First-principles data

hybrid DFT (HSE06) run on Li8Ag32AuF39 (space group P4) finished: calculated E_gap = 1.03 eV
hybrid DFT (HSE06) run on Ge2TeI2 (space group R-3m, no. 166) finished: calculated E_gap = 1.67 eV
r2SCAN+rVV10 run on alpha-As2Te3 (space group C2/m), (401) surface finished: E_surf = 0.23 J m-2
hybrid DFT (HSE06) run on Li2SrCaCuPN4 (space group P21, no. 4) finished: net spin moment = 0.00 Bohr magnetons per atom
hybrid DFT (HSE06) run on Sc3InO6 (space group R-3, no. 148) finished: calculated E_gap = 5.65 eV
r2SCAN+rVV10 run on Sc2TeSe2 (space group Immm) finished: V/N = 26.6 Å³/atom
DFT (r2SCAN) run on EuAu2In4 (space group Pnma) (remark: the magnetic order is undecided) finished: maximum local magnetic moment = 6.87 μ_B, saturation magnetization = 0.00 T, abs(P(E_F)) = 0.00 %, energy advantage of parallel spin alignment over the best alternative arrangement = -4 meV per magnetic atom
DFT (PBEsol) run on Sn5Sb6 (space group R-3m, no. 166) finished: B_0 = 50 GPa